First-principles data

Formula & Space group & Functional & Result \\
\hline
Hf4ZrRu5 & P4/mmm & DFT (r2SCAN) & NN Hf–Ru separation 2.79 Å; NN Zr–Ru separation 2.82 Å \\
Li3FeH7 & Cm & DFT (r2SCAN) & valence-band separation E$_{v1}$ − E$_{v2}$ 0.00 eV \\
GaIr$_5$Sc$_2$B$_2$ & P4/mbm, tetragonal & DFT (r2SCAN) & Sc 3d partial density of states at the Fermi level per eV per Sc atom 0.074; Ir 5d partial density of states at the Fermi level per eV per Ir atom 0.14; Ga 4s partial density of states at the Fermi level per eV per Ga atom 0.004; Ga 4p partial density of states at the Fermi level per eV per Ga atom 0.025; B 2p partial density of states at the Fermi level per eV per B atom 0.056 \\
Rb3Hg2MnCl9 & P-3m1 & hybrid DFT (HSE06) & largest absolute integrated magnetization in any Mn atomic sphere 4.45 μ_B \\